Q: What does r2SCAN give for BeAl2O4 [Pnma] (remark: without LO-TO splitting)?
A: The top zone-centre optical mode is 974 cm-1.